Simulation summary

| formula | symmetry | functional | remark | energy of mixing ΔE_mix (reference states: LaAuSi and LaAgSi, both in space group P63/mmc) [meV atom⁻¹] |
|---|---|---|---|---|
| La4Ag3AuSi4 | Imm2 | GGA-PBEsol | doubtful: the cell and its end members may not have kept one structure | 1.746 |